{"formula": "monoclinic NbCl3I", "sg": "C2/m, No. 12", "case": "Te_Cl defect (2-fold site), 1 in 18", "xc": "TASK", "net spin moment of the cell [μB]": 1, "largest spin moment on one atom [μB]": 0.540}
{"formula": "rhombohedral SrLaAsS (11-20)", "sg": "R3m, No. 160", "case": "6.5 Å film", "xc": "r²SCAN", "surface energy [J/m²]": 1.08}
{"formula": "Pt2Al3", "case": "(11-20) film, about 8 Å thick, with Cu for the outermost Al", "xc": "r²SCAN", "remark": "doubtful", "work function [eV]": 4.65}
{"formula": "orthorhombic La5IrGa2 (010)", "sg": "Pbam, No. 55", "case": "18.1 Å film", "xc": "r²SCAN", "work function [eV]": 2.69}
{"formula": "tetragonal Co2Pt", "sg": "I4/mmm, No. 139", "xc": "PBEsol", "volume [Å³ per atom]": 12.1}
{"formula": "cubic LaRh4Hg", "sg": "F-43m, No. 216", "xc": "PBEsol", "density of states within about 0.4 eV of the Fermi level [states/eV per atom]": 1.293}
{"formula": "monoclinic Hf3Zr2S2Se8", "sg": "Cm, No. 8", "case": "2D slab, 1 layer", "xc": "rVV10", "cleavage energy [J/m²]": 0.38}
{"formula": "tetragonal W2Mo3 (110)", "sg": "I4/mmm, No. 139", "case": "6.7 Å film", "xc": "EAM (force field)", "surface energy [J/m²]": 2.35}
{"formula": "tetragonal HfTi2Al2 (100)", "sg": "P4/mbm, No. 127", "case": "11.1 Å film", "xc": "r²SCAN", "density of states within about 0.2 eV of the Fermi level [states/eV per atom]": 1.038}
{"formula": "Hf6CN5", "sg": "Cmmm", "xc": "r²SCAN", "density of states within about 0.4 eV of the Fermi level [states/eV per atom]": 0.253}
{"formula": "monoclinic SnSi5N8", "sg": "Pm, No. 6", "case": "B_Si defect (site 5 of 5), 1 in 10", "xc": "HSE06", "theoretical widest gap near the Fermi level [eV]": 2.720, "theoretical gap between filled and empty levels [eV]": 1.100, "net spin moment of the cell [μB]": 1, "largest spin moment on one atom [μB]": 0.548}
{"formula": "rhombohedral In4Al3P7", "sg": "R3m, No. 160", "case": "O_P defect (site 4 of 7), 1 in 21", "xc": "r²SCAN+D4", "remark": "doubtful: the moment doesn't fit the electron count, so bands are partly filled on this k-mesh", "theoretical gap between filled and empty levels [eV]": 0.000}